substrate-free HfO2 film with a thickness of 6 cation layers, cut parallel to the (001) plane of the polar Pca21 crystal, polar axis: c, biaxial strain: -3%, adsorbates per 25 Å² cell: 1 OH⁻ (positive face) + 1 H⁺ (negative face) / r²SCAN+rVV10 (remark: not checked against measurements) / expansion (+) or contraction (−) of the 1–2 cation layer spacing relative to bulk (numbering starts at the face the polarization points toward) -2.9 % / expansion (+) or contraction (−) of the 2–3 cation layer spacing relative to bulk (numbering starts at the face the polarization points toward) -0.2 % / expansion (+) or contraction (−) of the 3–4 cation layer spacing relative to bulk (numbering starts at the face the polarization points toward) -0.2 % / expansion (+) or contraction (−) of the 4–5 cation layer spacing relative to bulk (numbering starts at the face the polarization points toward) 0.3 % / expansion (+) or contraction (−) of the 5–6 cation layer spacing relative to bulk (numbering starts at the face the polarization points toward) -0.6 %
substrate-free ZrO2 film with a thickness of 8 cation layers, cut parallel to the (101) plane of the polar Pca21 crystal, polar axis c, with 1 × (3 O replaced by 2 N) on each face per 37 Å² cell, faces named by its polarization as cut / r²SCAN+rVV10 (remark: not checked against measurements; the film left that phase as it relaxed, and what it became depends on the search) / expansion (+) or contraction (−) of the 1–2 cation layer spacing relative to bulk (numbering starts at the face the polarization points toward) -25.6 % / expansion (+) or contraction (−) of the 2–3 cation layer spacing relative to bulk (numbering starts at the face the polarization points toward) 14.7 % / expansion (+) or contraction (−) of the 3–4 cation layer spacing relative to bulk (numbering starts at the face the polarization points toward) -11.4 % / expansion (+) or contraction (−) of the 4–5 cation layer spacing relative to bulk (numbering starts at the face the polarization points toward) 11.4 % / expansion (+) or contraction (−) of the 5–6 cation layer spacing relative to bulk (numbering starts at the face the polarization points toward) -10.6 % / expansion (+) or contraction (−) of the 6–7 cation layer spacing relative to bulk (numbering starts at the face the polarization points toward) 14.1 %